{"formula": "ZrReSe4", "sg": "P-1", "case": "neutral Zr-on-Re antisite, 36-atom cell, from the pure elements", "xc": "r2SCAN", "remark": "doubtful: it includes the strain energy of another functional's geometry", "E_form [eV]": -3.35}
{"formula": "orthorhombic CoNiAg14", "sg": "Cmmm, #65", "xc": "mBEEF", "D(E) averaged from about 0.4 eV below to about 0.4 eV above EF [states/eV per atom]": 0.348, "spin polarization around the Fermi energy [%]": -1.57, "maximum site-projected spin moment [μB]": 1.987}
{"formula": "orthorhombic Tl3FeCl5", "sg": "Fmmm, #69", "xc": "HSE12s", "remark": "doubtful", "calculated widest gap in the density of states around EF [eV]": 3.871}
{"formula": "TiTa2Nb2C4", "sg": "Cm", "xc": "r2SCAN", "density ρ [g/cm^3]": 9.754, "mean NN distance [Å]": 2.096, "unit cell dimension a [Å]": 9.904, "unit cell dimension b [Å]": 4.468, "c-axis lattice parameter [Å]": 7.003, "interaxial angle β in the conventional cell [degrees]": 135.0}
{"formula": "orthorhombic Ta4Ni3", "sg": "Cmmm, #65", "case": "neutral Ni antisite on the Ta site (Ni(Ta)) (14-fold site), Ni-rich environment, 28 atoms per supercell", "xc": "r2SCAN", "E_form [eV]": -0.18}
{"formula": "rhombohedral Sr3Ag2", "sg": "R-3, #148", "xc": "vdW-DF-C09", "D(E) averaged from about 0.4 eV below to about 0.4 eV above EF [states/eV per atom]": 0.684}
{"formula": "monoclinic ordered Sc0.5In0.375Al0.125N", "sg": "Pm, #6", "case": "neutral Al antisite on the In site (Al(In)) (site 1 of 3), 32-atom supercell, referenced to the pure elements", "xc": "HSE06", "remark": "doubtful: it includes the strain energy of another functional's geometry", "E_form [eV]": -2.45}
{"formula": "Zr2Ni2GaSb", "sg": "Fdd2", "case": "Ta substituting for Zr, 1 in 8", "xc": "r2SCAN", "unit cell dimension a [Å]": 8.463, "unit cell dimension b [Å]": 8.458, "c-axis lattice parameter [Å]": 11.94, "mean dopant-site bond length (CN = 10) [Å]": 2.789, "relative variation of the volume per atom [%]": -1.090}